Calculated properties

HSE06 on r2SCAN geometries predicts that an O atom (bonded to 1 In, 1 Ga and 1 Zn at 1.79 to 2.15 Å) in amorphous InGaZnO4 of low density (5.24 g/cm³) (defect-free, quenched sample 6) (remark: such values missed their lab check; a learned potential made the glass) has an oxygen-17 quadrupolar coupling C_Q of 4.14 MHz.